## a shorted capacitor of tetragonal (P4mm) PbZr0.5Ti0.5O3 (001) between V(001) electrodes, 16 cation planes thick, ending in (Zr,Ti)O2 below and PbO above, ordered alloy, bcc V strained to fit the film, single domain
PBEsol on r²SCAN+rVV10 geometries results
remark: not checked against measurements; the electrode is strained by up to 5.3%; an interface reacted; an energy is sensitive to spin
Eup − E_down per unit area: 1.02 J m⁻²

## orthorhombic (Pca2_1) ZrO2(001) ferroelectric capacitor with Mo(110) electrodes at zero bias, 8 cation planes thick, bcc Mo strained to fit the film, abrupt single-domain model, polarization counted from cubic fluorite, with 1/2 H added for each outermost cation at its top interface
PBEsol with a finer k-mesh on r²SCAN+rVV10 geometries results
remark: not checked against measurements
Eup − E_down per unit area: -0.14 J m⁻²

## tetragonal PbZr0.5Ti0.5O3(001) thin film (space group P4mm) with palladium (001) top and bottom electrodes shorted together, 16 cation planes thick, ending in (Zr,Ti)O2 below and PbO above, ordered alloy, fcc Pd strained to fit the film, single domain
spin-polarized r²SCAN+rVV10 on geometries relaxed without spin results
remark: not checked against measurements; an interface reacted
Eup − E_down per unit area: -1.08 J m⁻²

## shorted Hf0.5Zr0.5O2-based FeCAP (Pca21 phase, (001) orientation) with CoSi2(001) electrodes terminated by silicon, 8 cation planes thick, ordered alloy, fluorite-type CoSi2 strained to fit the film, abrupt single-domain model, polarization counted from cubic fluorite, with 1/2 O added and 1/2 H added for each outermost cation at its top interface
PBEsol on r²SCAN+rVV10 geometries results
remark: not checked against measurements; the electrode is strained by up to 5.1%; an electrode reconstructed
Eup − E_down per unit area: 0.33 J m⁻²